Calculations on Zr<sub>10</sub>Te<sub>11</sub> [R3m] with r2SCAN yield a calculated band gap of 0.00 eV.
Calculations on Ca3GaO [Pm-3m] with r2SCAN yield a volumetric mass density of 3.15 g/cm3, an energy relative to competing phases of 14 meV/atom, a cohesive energy of 3.90 eV/atom and a total density of states (TDOS) at E<sub>F</sub> of 0.31 per eV per atom.
With r2SCAN, we obtain for KSrSiTe<sub>3</sub> [Cmcm] a bulk modulus B<sub>0</sub> of 18 GPa.
Calculations on Mg<sub>3</sub>BeAl<sub>4</sub>Si<sub>4</sub>C<sub>9</sub> [Cmcm] with DD-r2SCANH yield an offset of the lowest direct gap above the band gap computed with DD-r²SCANH of 0.50 eV.
Calculations on Cu<sub>6</sub>PtO<sub>8</sub> [P2/m] with r2SCAN (remark: the magnetic order is undecided) yield a magnetization M of 0.01 μB/atom.
Calculations on CaSnAs2 [Fdd2] (no spin) with r2SCAN yield a volumetric mass density of 4.67 g/cm3 and a cohesive energy of 3.42 eV/atom.
Calculations on BeAl<sub>2</sub>GeAs<sub>4</sub> [I-42m] with r2SCAN yield a r2SCAN-calculated ε<sub>inf</sub> of 9.77.
Calculations on Be<sub>4</sub>AlSi<sub>2</sub>C<sub>4</sub>N [P3m1] with r2SCAN yield a calculated band gap of 1.70 eV.
With r2SCAN+rVV10, we obtain for KNaSbAsF<sub>10</sub> [P-1] a calculated band gap of 3.87 eV.
With HSE06, we obtain for Bi<sub>4</sub>W<sub>3</sub>O<sub>15</sub> [Ima2] a calculated band gap of 3.27 eV.
Calculations on YCoAl [Pnma] with r2SCAN yield a formation energy from the elements of -0.35 eV/atom.
Calculations on the (11-20) surface of Ti5Si [R32] with r2SCAN yield a surface energy σ of 2.14 J m-2.
With HSE06, we obtain for Sr3PtHf2O9 [P21/c] a volume of 13.1 Å³ per atom.
Calculations on PbF<sub>3</sub> [P4<sub>2</sub>/m] with HSE06+D3 yield a formation energy from the elements of -2.14 eV/atom.
Calculations on the (100) Ba<sub>4</sub>GeP<sub>4</sub> surface [P-43n] with r2SCAN+rVV10 (remark: may be polar) yield a surface energy σ of 0.59 J m-2.
With HSE06+MBD-FI (on r2SCAN+rVV10's structures), we obtain for MgSnO<sub>2</sub>(OH)<sub>2</sub> [C2/m] (scheme: MBD-FI, parts: layers) a HSE06+MBD-FI exfoliation energy of 63.8 meV/Å^2.
With r2SCAN, we obtain for CsSc<sub>4</sub>Ir<sub>2</sub>Sn<sub>2</sub> [P4/mmm] a formation energy from the elements of -0.63 eV/atom.
With r2SCAN, we obtain for Nd<sub>3</sub>Si<sub>6</sub>N<sub>11</sub> [P4bm] a shear modulus G of 108 GPa and an E-modulus of 265 GPa.
With HSE06, we obtain for TiGe<sub>2</sub>O<sub>6</sub> [P321] a formation energy from the elements of -2.15 eV/atom.
Calculations on Er20Ru5RhPt54 [I4] with r2SCAN yield a volumetric mass density of 18.00 g/cm3, an energy relative to competing phases of 59 meV/atom and a total density of states (TDOS) at E<sub>F</sub> of 0.73 per eV per atom.
Calculations on La<sub>2</sub>AlRhO<sub>6</sub> [P2<sub>1</sub>/c] with r2SCAN yield a magnetization M of 0.00 μB/atom.
With r2SCAN, we obtain for the (110) surface of Pt3Sb [Pm-3m] an E<sub>vac</sub> − E<sub>F</sub> of 4.63 eV.
With HSE06, we obtain for Mg<sub>3</sub>HfSn<sub>4</sub>I<sub>18</sub> [P3] a formation energy from the elements of -0.86 eV/atom.
Calculations on the (100) Pt<sub>2</sub>GaO<sub>6</sub> surface [P4<sub>2</sub>/mnm] with r2SCAN yield an E<sub>vac</sub> − E<sub>F</sub> of 6.95 eV.